Computed values

Calculations on an In atom (bonded to 5 O; 3.83 Å from the defect) at interstitial H (charge +1; as a hydroxyl; nearest metals Ga at 2.5 Å, Ga at 2.6 Å, In at 2.6 Å, Ga at 2.9 Å and Zn at 3.1 Å) in InGaZnO4 in the amorphous phase with DFT-r2SCAN (remark: not checked against measurements; a learned potential made the glass; without the cell's charged background, about 0.2 eV higher per unit of positive charge; with the core hole its sign may differ) yield an initial-state In 1s core-level binding energy shift relative to the In average in the defect-free film of -0.02 eV and an initial-state In 1s core-level binding energy shift relative to the same atom in the defect-free structure of 0.05 eV.
Calculations on the band of the Si-Cl stretch of Cl bonded to Si (mixed with the skeletal bend at Si bonded to two C, Cl and O; one mode per cell) at the reacting site after the step O-H* + SiMe3Cl → O-SiMe2Cl* + CH4 on (101) surface of α-cristobalite SiO2 with 4.9 Q³ silanols/nm² (supercell cross-section 1.6 nm²) with r²SCAN+rVV10 (remark: the product may have lower forms) yield an average length of the stretching bonds of 2.107 angstrom, an axial component of the bond's Cartesian interatomic force constant of 10.1 eV/Å² and a participation of the named motion in the band of 63 %.
Calculations on the jump of one solute Ir atom into a neighboring Ru vacancy in Ru (space group P63/mmc) (2.64 Å jump with fractional vector 0.33, 0.67, 0.5) with r²SCAN + a wind-force scattering model (remark: this method missed its lab check; its sign is often wrong in transition metals) yield an electromigration wind-force coefficient K, Z*_wind × ρ, with j parallel to the jump vector (negative = force in the direction of electron flow) of 93 μΩ cm, a wind-force parameter K = Z*w ρ for c-axis current (negative when the electron wind pushes the atom along the electron flow) of 100 μΩ cm and an electron-wind coefficient K, wind effective charge times resistivity, for current perpendicular to c (negative for a force along the electron flow) of 81 μΩ cm.
With r²SCAN ΔSCF on r²SCAN+rVV10 geometries, we obtain for an N atom (bonded to 2 H and C, and to Hf of the surface; donating an H bond to O) of intact adsorbed aniline on hydroxylated m-HfO2(-111) with terminal and bridging OH coverages of 2.3 and 2.3 nm⁻² (areal coverage of 0.76 per square nanometer) (remark: its lab check passed, but had no case like this) a N 1s core ionization energy (relative to the vacuum level of the surface with no adsorbate, calibrated using one experimental peak) of 404.83 eV.
With transition-state theory on rev-vdW-DF2 with r²SCAN+rVV10's prefactor, we obtain for one Ag atom adsorbed on Si(111) with each topmost Si atom capped by a single H (remark: the same calculation in r2SCAN+rVV10 missed its lab check on barriers) a single-path hopping rate in the most favourable direction at 25 °C of 1e+11 s⁻¹.